{"formula": "CaNiGa2", "sg": "Cmcm", "case": "(001) surface, 17.2 Å film", "xc": "PBEsol", "D(E) averaged from about 0.2 eV below to about 0.2 eV above E_F [states/eV per atom]": 0.511}